{"formula": "ReFe4", "sg": "I4/mmm", "xc": "PET-OMat-S (machine-learned potential)", "remark": "without LO-TO splitting", "highest phonon wavenumber at q = 0 (without LO–TO splitting) [cm^-1]": 297}
{"formula": "Mn2Ge", "sg": "P63/mmc", "case": "+1% biaxial strain in the (0001) plane", "xc": "WC", "net magnetic moment μ [Bohr magnetons per atom]": 1.80}
{"formula": "InGa2Al3Sb6", "sg": "P3m1", "case": "at 4 GPa", "xc": "PBEsol", "remark": "without LO-TO splitting", "highest phonon wavenumber at q = 0 (without LO–TO splitting) [cm^-1]": 347}
{"formula": "CrTiHfN3", "sg": "Imm2", "xc": "HSE06", "mean density of states in a window of roughly ±0.4 eV centred on EF [states/eV per atom]": 0.228, "spin polarization ratio near the Fermi energy [%]": -26.61, "maximum atom-resolved spin moment [μB]": 2.768}
{"formula": "Fe6Co3Si2Ge", "sg": "C2/m", "xc": "r2SCAN", "formation energy from the elements [eV/atom]": -0.15}
{"formula": "Zn5InGe", "sg": "P4/mmm", "xc": "PBEsol", "calculated energy gap [eV]": 0.00}
{"formula": "Ba2TlTaO6", "sg": "Fm-3m", "case": "+0.8% uniaxial strain along [001]", "xc": "r2SCANh", "calculated Eg (direct) [eV]": 3.987, "E(ε) − E(0) [meV/atom]": 0.463, "uniaxial stress σ (positive in tension) [GPa]": 1.381}
{"formula": "GaAl4N2As3", "sg": "R3m", "case": "+0.75% biaxial strain in the (0001) plane", "xc": "PBEsol", "frequency of the lowest Γ-point optical mode (negative values denote imaginary frequencies) [cm^-1]": 46.45}